{"formula": "trigonal Al₂O₈Sr₃Ti", "sg": "P3̄m1", "xc": "DFT-r2SCAN", "average Sr Bader charge [e]": 1.62, "average Al Bader charge [e]": 2.54, "average Ti Bader charge [e]": 2.37, "average O Bader charge [e]": -1.54}
{"formula": "Ba3AgSb2O9", "sg": "P-3m1", "xc": "DFT-r2SCAN", "average Ag Bader charge [e]": 1.08, "average Ba Bader charge [e]": 1.60, "average Sb Bader charge [e]": 2.98, "average O Bader charge [e]": -1.32}
{"formula": "neptunite (Fe₂KLiNa₂O₂₄Si₈Ti₂)", "xc": "r2SCAN+U", "average O Bader charge [e]": -1.58}
{"formula": "monoclinic Al₉Mg₂Rh₃", "sg": "C2/c", "xc": "DFT-r2SCAN", "average Mg Bader charge [e]": 1.62, "average Rh Bader charge [e]": -4.56, "average Al Bader charge [e]": 1.16}
{"formula": "SrCaAgAu", "sg": "F-43m", "xc": "DFT-r2SCAN", "average Sr Bader charge [e]": 1.32, "average Ca Bader charge [e]": 1.36, "average Ag Bader charge [e]": -1.12, "average Au Bader charge [e]": -1.56}
{"formula": "orthorhombic Co₄Ni₃", "sg": "Immm", "xc": "DFT-r2SCAN", "average Co Bader charge [e]": 0.11, "average Ni Bader charge [e]": -0.15}
{"formula": "monoclinic PaRbTe₄Tl₂", "sg": "P2/m", "xc": "r2SCAN+rVV10", "average Rb Bader charge [e]": 0.75, "average Tl Bader charge [e]": 0.49, "average Pa Bader charge [e]": 1.88, "average Te Bader charge [e]": -0.90}
{"formula": "monoclinic CaN₂Sr", "sg": "C2/m", "xc": "DFT-r2SCAN", "average Sr Bader charge [e]": 1.42, "average Ca Bader charge [e]": 1.38, "average N Bader charge [e]": -1.40}
{"formula": "Au3Zn4", "sg": "R-3m", "xc": "DFT-r2SCAN", "average Au Bader charge [e]": -0.76, "average Zn Bader charge [e]": 0.57}
{"formula": "tetragonal IrPdV₂", "sg": "P4/mmm", "xc": "DFT-r2SCAN", "average V Bader charge [e]": 1.08, "average Ir Bader charge [e]": -1.24, "average Pd Bader charge [e]": -0.92}
{"formula": "NbMnIrGa", "sg": "F-43m", "xc": "DFT-r2SCAN", "average Nb Bader charge [e]": 1.10, "average Mn Bader charge [e]": 0.35, "average Ir Bader charge [e]": -1.61, "average Ga Bader charge [e]": 0.15}
{"formula": "monoclinic CuNi₆Zn₃", "sg": "P2₁/m", "xc": "DFT-r2SCAN", "average Ni Bader charge [e]": -0.13, "average Cu Bader charge [e]": -0.02, "average Zn Bader charge [e]": 0.26}
{"formula": "Nb9Co4Ge", "sg": "I4/mcm", "xc": "DFT-r2SCAN", "average Nb Bader charge [e]": 0.52, "average Co Bader charge [e]": -0.90, "average Ge Bader charge [e]": -1.10}
{"formula": "tetragonal Os₂Si₂Th", "sg": "I4/mmm", "xc": "DFT-r2SCAN", "average Th Bader charge [e]": 1.93, "average Os Bader charge [e]": -1.50, "average Si Bader charge [e]": 0.53}
{"formula": "rhombohedral ClHLu", "sg": "R3̄m", "xc": "r2SCAN+rVV10", "average Lu Bader charge [e]": 1.65, "average H Bader charge [e]": -0.90, "average Cl Bader charge [e]": -0.76}
{"formula": "monoclinic C₈H₁₈N₂NiP₂S₂", "sg": "P2₁/c", "xc": "r2SCAN+rVV10", "average N Bader charge [e]": -1.43, "average H Bader charge [e]": 0.06, "average Ni Bader charge [e]": 0.71, "average C Bader charge [e]": -0.39, "average P Bader charge [e]": 1.94, "average S Bader charge [e]": 0.18}
{"formula": "monoclinic AuBr₂HRb₄", "sg": "P2/m", "xc": "r2SCAN+rVV10", "average Rb Bader charge [e]": 0.81, "average Au Bader charge [e]": -0.79, "average H Bader charge [e]": -0.79, "average Br Bader charge [e]": -0.83}
{"formula": "hexagonal Ti₃Zn₄", "sg": "P6₃/m", "xc": "DFT-r2SCAN", "average Ti Bader charge [e]": 0.90, "average Zn Bader charge [e]": -0.67}
{"formula": "Tl-2234 (TBCCO-2234)", "xc": "r2SCAN+U", "average Tl Bader charge [e]": 1.41, "average Ba Bader charge [e]": 1.56, "average Ca Bader charge [e]": 1.58, "average Cu Bader charge [e]": 1.04, "average O Bader charge [e]": -1.24}
{"formula": "Nb2CrPd9", "sg": "P4/mmm", "xc": "DFT-r2SCAN", "average Nb Bader charge [e]": 1.51, "average Cr Bader charge [e]": 0.90, "average Pd Bader charge [e]": -0.44}
{"formula": "hexagonal GdN₇RaSi₄", "sg": "P6₃mc", "xc": "DFT-r2SCAN", "average Ra Bader charge [e]": 1.51, "average Gd Bader charge [e]": 2.08, "average Si Bader charge [e]": 3.12, "average N Bader charge [e]": -2.29}
{"formula": "monoclinic AgTe₂Y", "sg": "P2₁/c", "xc": "r2SCAN+rVV10", "average Ag Bader charge [e]": 0.16, "average Y Bader charge [e]": 1.84, "average Te Bader charge [e]": -1.00}
{"formula": "orthorhombic Ga₂NiSr₃", "sg": "Pnma", "xc": "DFT-r2SCAN", "average Sr Bader charge [e]": 1.24, "average Ni Bader charge [e]": -1.01, "average Ga Bader charge [e]": -1.35}
{"formula": "cubic BiPdSn", "sg": "F4̄3m", "xc": "r2SCAN+rVV10", "average Pd Bader charge [e]": -0.64, "average Sn Bader charge [e]": 0.36, "average Bi Bader charge [e]": 0.27}
{"formula": "cubic CuIrRhSi", "sg": "F4̄3m", "xc": "DFT-r2SCAN", "average Rh Bader charge [e]": -0.42, "average Ir Bader charge [e]": -0.96, "average Cu Bader charge [e]": 0.33, "average Si Bader charge [e]": 1.05}
{"formula": "tetragonal P₂SSc₄Se", "sg": "I4̄m2", "xc": "DFT-r2SCAN", "average Sc Bader charge [e]": 1.67, "average P Bader charge [e]": -1.88, "average Se Bader charge [e]": -1.44, "average S Bader charge [e]": -1.50}
{"formula": "CaZrCl6", "sg": "C2/m", "xc": "r2SCAN+rVV10", "average Ca Bader charge [e]": 1.61, "average Zr Bader charge [e]": 2.47, "average Cl Bader charge [e]": -0.68}
{"formula": "hexagonal Al₃Ge₂Hf₃Ni", "sg": "P6̄2m", "xc": "DFT-r2SCAN", "average Hf Bader charge [e]": 1.38, "average Ni Bader charge [e]": -3.31, "average Al Bader charge [e]": 1.28, "average Ge Bader charge [e]": -2.34}
{"formula": "orthorhombic BaC₂N₄Zn", "sg": "Pbca", "xc": "DFT-r2SCAN", "average Ba Bader charge [e]": 1.63, "average Zn Bader charge [e]": 1.23, "average C Bader charge [e]": 1.74, "average N Bader charge [e]": -1.59}
{"formula": "tetragonal Ba₃InSr₄", "sg": "P4/mmm", "xc": "DFT-r2SCAN", "average Ba Bader charge [e]": 0.31, "average Sr Bader charge [e]": 0.25, "average In Bader charge [e]": -1.92}
{"formula": "Bi3TeCl7", "sg": "P3m1", "xc": "r2SCAN+rVV10", "average Bi Bader charge [e]": 1.52, "average Te Bader charge [e]": -0.38, "average Cl Bader charge [e]": -0.60}
{"formula": "tetragonal GaLaRh₂Sn", "sg": "P4/nmm", "xc": "DFT-r2SCAN", "average La Bader charge [e]": 1.60, "average Rh Bader charge [e]": -0.99, "average Ga Bader charge [e]": 0.21, "average Sn Bader charge [e]": 0.16}